Ag4SiGeSeS5 [Cm]
functional: LDA
D(E) averaged from about 0.4 eV below to about 0.4 eV above E_F: 0.090 states/eV per atom

IrW3O8 [Immm]
functional: optB86b-vdW
D(E) averaged from about 0.4 eV below to about 0.4 eV above E_F: 0.480 states/eV per atom

anti-NiAs-type niobium(III) nitride
functional: rMGGAC
D(E) averaged from about 0.4 eV below to about 0.4 eV above E_F: 0.177 states/eV per atom

intermetallic CoNiGaHg [Pmmm]
functional: r²SCAN
D(E) averaged from about 0.4 eV below to about 0.4 eV above E_F: 0.695 states/eV per atom
highest zone-center phonon frequency of the computed cell: 254.2 1/cm

intermetallic NbFeNiGa [I-4m2]
functional: MS-B86bl
D(E) averaged from about 0.4 eV below to about 0.4 eV above E_F: 0.369 states/eV per atom
spin polarisation of the electronic states near the Fermi level: 30.46 %
largest local spin magnetic moment μ_spin: 1.370 Bohr magnetons

A15 PdV3 [Pm-3n]
functional: PBEsol
D(E) averaged from about 0.4 eV below to about 0.4 eV above E_F: 1.335 states/eV per atom
isotropic shear modulus μ (Hill approximation): 84.62 GPa
Hill-averaged Young's modulus: 224.5 GPa
elastic stiffness coefficient c11: 379.4 GPa
elastic stiffness coefficient c12: 134.1 GPa
elastic stiffness coefficient c44: 65.74 GPa

Pt3Zn [Fmmm]
functional: PBEsol
D(E) averaged from about 0.4 eV below to about 0.4 eV above E_F: 0.970 states/eV per atom

Yb4Ag3PtSb4 [P-43m]
functional: PBEsol
remark: doubtful
D(E) averaged from about 0.4 eV below to about 0.4 eV above E_F: 5.530 states/eV per atom